rev-vdW-DF2 run on MgSbTe2I [P321] finished: magnetic moment per atom = 0.00 μB/atom